Simulation summary

Crystal & Space group & Method & Number of electrons in occupied 5p states per Ba atom & Centroid of the occupied Ba 5p PDOS (E_VBM = 0) [eV] & Number of electrons in occupied 2p states per O atom & Centroid of the occupied O 2p PDOS (E_VBM = 0) [eV] \\
\hline
BaO10 & #123 & r2SCAN+rVV10 & 5.9 & -12.84 & 3.9 & -5.86 \\